Calculated properties

When a vacant oxygen site near the boundary between amorphous SiO2 and the (-201) face of β-phase Ga2O3 (6.1 Å into the β-Ga2O3 from interface 1, total charge 0, reaction: the O vacancy + H2 → 2 H on its cations) is calculated with DFT (r2SCAN) (remark: one path at one site in one model; the H2 is bound to the site; the start is hardly a minimum; not checked against measurements), the energy of the reaction-path starting point relative to the neutral site and H2 at infinite separation is 2.21 eV. When normal Al-O bond near the interface of a-Al2O3 on a-Si3N4 (1.1 Å into the amorphous Al2O3 from interface 1, total charge 0, reaction: Al-O + H2 → Al-H + H-O) is calculated with hybrid DFT (HSE06) (remark: one path at one site in one model; not checked against measurements), the energy of the reaction-path starting point relative to the neutral site and H2 at infinite separation is 0.60 eV, the energy at the top of the minimum-energy path relative to the unreacted neutral site and isolated H2 is 2.06 eV and the final-state energy, E_FS, with the bare neutral site and H2 in the gas phase as the energy zero is 1.56 eV. We ran r2SCAN+rVV10 on a regular Si-O bond near the interface of HfO2/SiO2 on Si(110) (1.0 Å into the amorphous SiO2 from interface 1, the upper (110) face of Si against SiO2, total charge 0, reaction: among the atoms of Si-O + H2, a step that breaks H-H and forms O-H and Si-H) (remark: one path at one site in one model; may include a change elsewhere in the stack; the reactants have a lower arrangement; not checked against measurements) and found that its energy of the reaction-path starting point relative to the neutral site and H2 at infinite separation is 0.77 eV. We ran hybrid DFT (HSE06) on a regular Si-N bond near the interface of Si3N4 on Si(001) (1.7 Å into the amorphous Si3N4 from interface 2, total charge 0, reaction: among the atoms of Si-N + H2, a step that breaks H-H and forms Si-H and N-H) (remark: one path at one site in one model; not checked against measurements) and found that its energy of the reaction-path starting point relative to the neutral site and H2 at infinite separation is 0.83 eV and its final-state energy, E_FS, with the bare neutral site and H2 in the gas phase as the energy zero is 2.10 eV. When V_O near the SiO2/polar-face 4H-SiC interface (model 3) (0.6 Å into the amorphous SiO2 from interface 2, the C face, (000-1), of 4H-SiC against SiO2, total charge 0, reaction: Si-C + H2 → Si-H + H-C) is calculated with r2SCAN+rVV10 (remark: one path at one site in one model; may include a change elsewhere in the stack; not checked against measurements), the energy of the reaction-path starting point relative to the neutral site and H2 at infinite separation is -0.02 eV, the energy at the top of the minimum-energy path relative to the unreacted neutral site and isolated H2 is 2.73 eV and the final-state energy, E_FS, with the bare neutral site and H2 in the gas phase as the energy zero is 0.51 eV. When an O vacancy near the a-Al2O3/ZnO(11-20) interface (2.3 Å into the ZnO from interface 1, total charge 0, reaction: the O vacancy + H2 → 2 H on its cations) is calculated with DFT (r2SCAN) (remark: one path at one site in one model; not checked against measurements), the energy of the reaction-path starting point relative to the neutral site and H2 at infinite separation is 1.72 eV and the final-state energy, E_FS, with the bare neutral site and H2 in the gas phase as the energy zero is 0.58 eV.